the gas-phase dissociative ionization e⁻ + RhClBr2 → RhClBr⁺ + Br + 2 e⁻ by r2SCAN-D4//ωB97X-D3(BJ) (remark: not checked against measurements; a ground state's spin is unsure) => thermochemical threshold energy at 0 K 11.57 eV